Computed values

Ce2Zn17 (R-3m) by r²SCAN => ΔH_f -0.28 eV per atom
orthorhombic EuAu (Pnma, #62) by r²SCAN => ΔH_f -0.87 eV per atom
monoclinic La₂Co₂Ge₂C (C2/m, #12) by r²SCAN => ΔH_f -0.57 eV per atom
monoclinic AgNb₁₃O₃₃ (C2, #5) by r²SCAN => ΔH_f -2.80 eV per atom
V3Ru4Zn (Pmmm) by r²SCAN => ΔH_f -0.33 eV per atom
CsCeCuI6 (C2) by r2SCAN+rVV10 => ΔH_f -1.14 eV per atom
trigonal Na₂BaNiH₈ (P3̄m1, #164) by r²SCAN => ΔH_f -0.32 eV per atom
triclinic C₁₁H₁₆N₂O₃ (P1̄, #2) by r2SCAN+rVV10 => ΔH_f -0.22 eV per atom